{"formula": "V6WCr5", "sg": "Cmmm", "xc": "r2SCAN", "product of resistivity and electron mean free path along the least favourable axis [×10⁻¹⁶ Ω m²]": 8.46, "current spin polarization [%]": -20}
{"formula": "BaPtSi₄", "sg": "C2/m", "xc": "r2SCAN", "product of resistivity and electron mean free path along the least favourable axis [×10⁻¹⁶ Ω m²]": 76.6}
{"formula": "Sr₆Au₅As", "sg": "Immm", "xc": "r2SCAN", "product of resistivity and electron mean free path along the least favourable axis [×10⁻¹⁶ Ω m²]": 37.3}
{"formula": "LaFe₄Al", "sg": "Cmmm", "xc": "r2SCAN", "product of resistivity and electron mean free path along the least favourable axis [×10⁻¹⁶ Ω m²]": 84.9}
{"formula": "Sr₂Ni₂In", "sg": "Cmmm", "xc": "r2SCAN", "product of resistivity and electron mean free path along the least favourable axis [×10⁻¹⁶ Ω m²]": 19.1, "current spin polarization [%]": 19}
{"formula": "Fe₄CoPtSi₂", "sg": "P4̄m2", "xc": "r2SCAN", "product of resistivity and electron mean free path along the least favourable axis [×10⁻¹⁶ Ω m²]": 15.9, "current spin polarization [%]": 100}
{"formula": "RuAl3", "sg": "Cmcm", "xc": "r2SCAN", "product of resistivity and electron mean free path along the least favourable axis [×10⁻¹⁶ Ω m²]": 33.1}
{"formula": "ZrTiNi", "sg": "Pnma", "xc": "r2SCAN", "product of resistivity and electron mean free path along the least favourable axis [×10⁻¹⁶ Ω m²]": 22.1}
{"formula": "AlZr4N3", "sg": "P63/mmc", "xc": "r2SCAN", "product of resistivity and electron mean free path along the least favourable axis [×10⁻¹⁶ Ω m²]": 29.9}
{"formula": "LaIrGeSi", "sg": "Cmcm", "xc": "r2SCAN", "product of resistivity and electron mean free path along the least favourable axis [×10⁻¹⁶ Ω m²]": 38.6}
{"formula": "Mn₄ZnInC₂", "sg": "P6̄m2", "xc": "r2SCAN", "product of resistivity and electron mean free path along the least favourable axis [×10⁻¹⁶ Ω m²]": 29.7}
{"formula": "NbCrIr₆", "sg": "P6̄m2", "xc": "r2SCAN", "product of resistivity and electron mean free path along the least favourable axis [×10⁻¹⁶ Ω m²]": 14.3}
{"formula": "Sc₄Ni₂In₅", "sg": "P2/m", "xc": "r2SCAN", "product of resistivity and electron mean free path along the least favourable axis [×10⁻¹⁶ Ω m²]": 28.3}
{"formula": "RuIrPdPt", "sg": "P4mm", "xc": "r2SCAN", "product of resistivity and electron mean free path along the least favourable axis [×10⁻¹⁶ Ω m²]": 11.1}
{"formula": "Sc4BBi2", "sg": "I4/mmm", "xc": "r2SCAN", "product of resistivity and electron mean free path along the least favourable axis [×10⁻¹⁶ Ω m²]": 29.8}
{"formula": "Mg8Pd2Zn", "sg": "Cm", "xc": "r2SCAN", "product of resistivity and electron mean free path along the least favourable axis [×10⁻¹⁶ Ω m²]": 17.4}
{"formula": "Cu₃Ag", "sg": "P4/nmm", "xc": "r2SCAN", "product of resistivity and electron mean free path along the least favourable axis [×10⁻¹⁶ Ω m²]": 8.46}
{"formula": "ZrTaS₄", "sg": "P2/m", "xc": "r2SCAN+rVV10", "product of resistivity and electron mean free path along the least favourable axis [×10⁻¹⁶ Ω m²]": 206}
{"formula": "Y₃Pd₃Ag₂", "sg": "P6₃/mcm", "xc": "r2SCAN", "product of resistivity and electron mean free path along the least favourable axis [×10⁻¹⁶ Ω m²]": 23.7}
{"formula": "Tc₃P", "sg": "I4̄2m", "xc": "r2SCAN", "product of resistivity and electron mean free path along the least favourable axis [×10⁻¹⁶ Ω m²]": 29.4}
{"formula": "Sr₆IrCu", "sg": "C2/m", "xc": "r2SCAN+rVV10", "product of resistivity and electron mean free path along the least favourable axis [×10⁻¹⁶ Ω m²]": 37.7}
{"formula": "La₄GaSbN", "sg": "Cmcm", "xc": "r2SCAN+rVV10", "product of resistivity and electron mean free path along the least favourable axis [×10⁻¹⁶ Ω m²]": 36.9}
{"formula": "Sc₃Hf₃NbN₈", "sg": "R3̄m", "xc": "r2SCAN", "product of resistivity and electron mean free path along the least favourable axis [×10⁻¹⁶ Ω m²]": 18.4}
{"formula": "ScZn₃", "sg": "Pnma", "xc": "r2SCAN", "product of resistivity and electron mean free path along the least favourable axis [×10⁻¹⁶ Ω m²]": 27.5}
{"formula": "Sc₃RuRh₂", "sg": "P4/mmm", "xc": "r2SCAN", "product of resistivity and electron mean free path along the least favourable axis [×10⁻¹⁶ Ω m²]": 13.6}
{"formula": "BiO₂", "sg": "I4₁/amd", "xc": "r2SCAN", "product of resistivity and electron mean free path along the least favourable axis [×10⁻¹⁶ Ω m²]": 36.5}
{"formula": "LaNiPdGa", "sg": "R3m", "xc": "r2SCAN", "product of resistivity and electron mean free path along the least favourable axis [×10⁻¹⁶ Ω m²]": 20.9}
{"formula": "Ba₃YPd₂O₉", "sg": "P6₃/mmc", "xc": "r2SCAN", "product of resistivity and electron mean free path along the least favourable axis [×10⁻¹⁶ Ω m²]": 127, "current spin polarization [%]": -96}
{"formula": "CaMgGa", "sg": "Pmmn", "xc": "r2SCAN", "product of resistivity and electron mean free path along the least favourable axis [×10⁻¹⁶ Ω m²]": 87.4}
{"formula": "CrCo₃Ni₄", "sg": "I4/mmm", "xc": "r2SCAN", "product of resistivity and electron mean free path along the least favourable axis [×10⁻¹⁶ Ω m²]": 14.4, "current spin polarization [%]": 2}
{"formula": "Ni5RhGe2", "sg": "Pbam", "xc": "r2SCAN", "product of resistivity and electron mean free path along the least favourable axis [×10⁻¹⁶ Ω m²]": 23.9, "current spin polarization [%]": -2}
{"formula": "Ni₂Ga", "sg": "C2/m", "xc": "r2SCAN", "product of resistivity and electron mean free path along the least favourable axis [×10⁻¹⁶ Ω m²]": 20.7}